Calculated properties

[B2GP-PLYP-D3(BJ)//ωB97X-D3(BJ)] the gas-phase dissociative ionization e⁻ + RuCpMe(CO)2 → RuCp(CO)2 + CH3⁺ + 2 e⁻ (remark: not checked against measurements): thermodynamic threshold energy at 0 K = 12.20 eV
[PBE0-D3(BJ)//ωB97X-D3(BJ)] gas-phase dissociative electron attachment e⁻ + TaF4(NHtBu) → TaF4 + NHtBu⁻ (remark: not checked against measurements): thermodynamic threshold energy at 0 K = 3.33 eV
[ωB97M-V//ωB97X-D3(BJ)] the gas-phase dissociative ionization e⁻ + Zn(OSiH3) → Zn⁺ + SiH3O + 2 e⁻ (remark: not checked against measurements): thermodynamic threshold energy at 0 K = 11.42 eV
[ωB97M-V//ωB97X-D3(BJ)] ionizing collision of an electron with a free AuCl(C2H4) molecule producing Au(C2H4) + Cl⁺ + 2e (remark: not checked against measurements): thermodynamic threshold energy at 0 K = 17.50 eV
[PBE0-D3(BJ)//ωB97X-D3(BJ)] gas-phase dissociative electron attachment e⁻ + InH2Ph → InHPh⁻ + H (remark: not checked against measurements): thermodynamic threshold energy at 0 K = 1.41 eV
[PBE0-D3(BJ)//ωB97X-D3(BJ)] ionizing collision of an electron with a free BCl2Br molecule producing BCl2 + Br⁺ + 2e (remark: not checked against measurements): thermodynamic threshold energy at 0 K = 15.98 eV
[ωB97M-V//ωB97X-D3(BJ)] gas-phase dissociative ionization e⁻ + La(OMe) → La⁺ + OCH3 + 2 e⁻ (remark: not checked against measurements; an atom's spin-orbit lowering may be too small): thermodynamic threshold energy at 0 K = 10.41 eV
[CCSD(T)//ωB97X-D3(BJ)] electron-impact fragmentation of AuCl(N2) gas into the anion AuCl⁻ and the cation N2⁺ (remark: not checked against measurements): thermodynamic threshold energy at 0 K = 14.58 eV
[r2SCAN-D4//ωB97X-D3(BJ)] the gas-phase dissociative electron attachment e⁻ + YCl2I → YCl2 + I⁻ (remark: not checked against measurements): thermodynamic threshold energy at 0 K = 0.87 eV
[ωB97M-V//ωB97X-D3(BJ)] gas-phase dissociative electron attachment e⁻ + Ir(hfac)(CO)2 → Ir(CO)2 + hfac⁻, hfac: hexafluoroacetylacetonato (remark: not checked against measurements): thermodynamic threshold energy at 0 K = 0.53 eV
[CCSD(T)//ωB97X-D3(BJ)] dissociative ionization of gas-phase CCl2I by electron impact to give CClI⁺ + Cl + 2e⁻ (remark: not checked against measurements): thermodynamic threshold energy at 0 K = 11.50 eV
[CCSD(T)//ωB97X-D3(BJ)] ionizing collision of an electron with a free AsH2(NH2) molecule producing AsH(NH2) + H⁺ + 2e (remark: not checked against measurements): thermodynamic threshold energy at 0 K = 16.50 eV
[PBE0-D3(BJ)//ωB97X-D3(BJ)] gas-phase dissociative electron attachment e⁻ + Hguan → (CH3)2CHNHC(N(CH3)2)NC(CH3)2 + H⁻, parent molecule: N,N'-diisopropyl-N'',N''-dimethylguanidine (remark: not checked against measurements): thermodynamic threshold energy at 0 K = 2.94 eV
[PBE0-D3(BJ)//ωB97X-D3(BJ)] gas-phase dissociative electron attachment e⁻ + In(CH2Ph)Cl2 → InCl2 + CH2Ph⁻ (remark: not checked against measurements): thermodynamic threshold energy at 0 K = 1.23 eV
[PBE0-D3(BJ)//ωB97X-D3(BJ)] gas-phase dissociative electron attachment e⁻ + n-C4H10 → nBu + H⁻, parent molecule: butane (remark: not checked against measurements): thermodynamic threshold energy at 0 K = 3.55 eV
[B2GP-PLYP-D3(BJ)//ωB97X-D3(BJ)] dissociative electron attachment to gas-phase CFBrI yielding CFBr⁻ + I (remark: not checked against measurements): thermodynamic threshold energy at 0 K = 0.02 eV
[PBE0-D3(BJ)//ωB97X-D3(BJ)] dissociative electron attachment to gas-phase CoHF yielding CoF⁻ + H (remark: not checked against measurements): thermodynamic threshold energy at 0 K = 1.41 eV
[B2GP-PLYP-D3(BJ)//ωB97X-D3(BJ)] the gas-phase ion-pair formation e⁻ + GeMeF2 → GeMeF⁺ + F⁻ + e⁻ (remark: not checked against measurements): thermodynamic threshold energy at 0 K = 9.51 eV
[CCSD(T)//ωB97X-D3(BJ)] gas-phase dissociative electron attachment e⁻ + AlMe(NH3) → Al(NH3)⁻ (as loosely held pieces) + CH3 (remark: not checked against measurements): thermodynamic threshold energy at 0 K = 2.83 eV
[ωB97M-V//ωB97X-D3(BJ)] gas-phase dissociative ionization e⁻ + SeMe(NHMe) → SeMe + NHMe⁺ (rearranged) + 2 e⁻ (remark: not checked against measurements): thermodynamic threshold energy at 0 K = 8.12 eV
[B2GP-PLYP-D3(BJ)//ωB97X-D3(BJ)] gas-phase ion-pair formation e⁻ + Zn(NHtBu) → Zn⁺ + NHtBu⁻ + e⁻ (remark: not checked against measurements): thermodynamic threshold energy at 0 K = 9.38 eV
[ωB97M-V//ωB97X-D3(BJ)] the gas-phase dissociative ionization e⁻ + Cu(nacnac)(NH3) → Cu(NH3) + nacnac⁺ (rearranged) + 2 e⁻, nacnac: N,N'-dimethyl-2,4-pentanediiminato (remark: not checked against measurements): thermodynamic threshold energy at 0 K = 8.12 eV
[PBE0-D3(BJ)//ωB97X-D3(BJ)] dissociative electron attachment to gas-phase VOF yielding VF⁻ + O (remark: not checked against measurements): thermodynamic threshold energy at 0 K = 5.39 eV
[B2GP-PLYP-D3(BJ)//ωB97X-D3(BJ)] electron-induced heterolytic cleavage IrFCl3 → IrFCl2⁺ + Cl⁻ in the gas phase (remark: not checked against measurements; a ground state's spin is unsure): thermodynamic threshold energy at 0 K = 8.58 eV
[CCSD(T)//ωB97X-D3(BJ)] the gas-phase dissociative ionization e⁻ + NbO(OMe)2 → Nb(OMe)2⁺ + O + 2 e⁻ (remark: not checked against measurements; some of this molecule's thresholds have a large triples correction): thermodynamic threshold energy at 0 K = 14.10 eV
[PBE0-D3(BJ)//ωB97X-D3(BJ)] electron-impact production of Br⁺ from gaseous IBr with neutral I and 2 free electrons in the final state (remark: not checked against measurements): thermodynamic threshold energy at 0 K = 13.55 eV
[r2SCAN-D4//ωB97X-D3(BJ)] gas-phase dissociative ionization e⁻ + RhCp(N2) → Rh(N2) + Cp⁺ + 2 e⁻ (remark: not checked against measurements; a ground state's spin is unsure): thermodynamic threshold energy at 0 K = 11.50 eV
[ωB97M-V//ωB97X-D3(BJ)] CHFC⁻ formation from gas-phase CHF=CF by electron attachment with loss of a neutral fluorine atom, parent molecule: 1,2-difluorovinyl radical (remark: not checked against measurements): thermodynamic threshold energy at 0 K = 2.58 eV
[B2GP-PLYP-D3(BJ)//ωB97X-D3(BJ)] gas-phase dissociative ionization e⁻ + Ni(MeCp)(allyl) → Ni(allyl)⁺ + MeCp + 2 e⁻ (remark: not checked against measurements): thermodynamic threshold energy at 0 K = 10.59 eV
[CCSD(T)//ωB97X-D3(BJ)] dissociative electron attachment to gas-phase MoCl(CO)2 yielding Mo(CO)2⁻ + Cl (remark: not checked against measurements; a ground state's spin is unsure): thermodynamic threshold energy at 0 K = 2.84 eV
[PBE0-D3(BJ)//ωB97X-D3(BJ)] electron-induced dipolar dissociation (DD) of an isolated BiO molecule into Bi⁺ and O⁻ (remark: not checked against measurements; an atom's spin-orbit lowering may be too small): thermodynamic threshold energy at 0 K = 9.46 eV
[CCSD(T)//ωB97X-D3(BJ)] the gas-phase dissociative ionization e⁻ + BiF3 → BiF2⁺ + F + 2 e⁻ (remark: not checked against measurements): thermodynamic threshold energy at 0 K = 13.08 eV